Crystal	Symmetry	System	Theory	Remark	Result
PtAl₅	I4/mcm, no. 140	Co substitutional on Pt (CoPt), 1/4 substitution	HSE	doubtful	density of states within about 0.4 eV of the Fermi level 0.199 states/eV per atom
HfTa2Nb2C5	R-3m	neutral Nb vacancy, 40-atom cell, from the pure elements	r²SCAN	-	defect formation energy 5.51 eV
Ti₃Cu (110)	P4/mmm, no. 123	8.1 Å thin film	DFT-LDA	doubtful: it includes the strain energy of another functional's geometry	surface energy 2.13 J/m²
RhCo (110)	P4mm, no. 99	3.7 Å thin film	PBEsol+DMFT	-	largest lasting moment of a d shell in the paramagnet 1.450 μB; largest instantaneous moment of a d shell 1.867 μB; mass enhancement of the quasiparticles 3.569
CrIr₃	Pm-3m, no. 221	-	GGA-PBEsol	-	density of states within about 0.4 eV of the Fermi level 0.756 states/eV per atom; spin polarisation near the Fermi level 36.02 %; largest spin moment on one atom 1.584 μB
Ba2Au2Sn	Immm	(010) surface, 6.4 Å film	BEEF-vdW	-	ionization potential 3.15 eV
Mg₃Sc₃Rh₂	P-62m, no. 189	neutral Sc vacancy (VSc), pure-element reservoirs, 24-atom supercell	rev-vdW-DF2	doubtful: it includes the strain energy of another functional's geometry	defect formation energy 2.78 eV
Y₅HfP₆ (010)	C2/m, no. 12	17.6 Å thin film	r²SCAN	-	surface energy 1.54 J/m²
Cd2MnNbO6	C2	-	r²SCAN	not the ground state; doubtful	mean electron mass 0.79 electron masses
WPt₆In	P4/mmm, no. 123	Sn substitutional on In (SnIn), 1/4 substitution	r²SCAN	-	density of states within about 0.4 eV of the Fermi level 0.643 states/eV per atom
Cd₂Si₂As₃P	C2, no. 5	-	GGA-PBEsol	-	energy of formation -0.13 eV per atom
Ca3SiO4Br2	P-1	(010) surface, 14.6 Å film	PBEsol+D3	doubtful: it includes the strain energy of another functional's geometry	surface energy 0.72 J/m²
Bi₂Sb₂SeSTe₄	-	2D sheet	PET-MAD-S 1.6+D3(BJ) (machine-learned potential)	-	energy of mixing from BiSbSeTe2 and BiSbSTe2 as such sheets 1.633 meV/atom
TeS	C2, no. 5	-	RPA@r²SCAN	-	energy of formation -0.03 eV per atom
V₈O	P4₂/mnm, no. 136	-	r²SCAN+D3(BJ)	-	energy of formation -0.55 eV per atom
Rh₄PdAl₅	P4/mmm, no. 123	-	r²SCAN	-	computed band gap 0.00 eV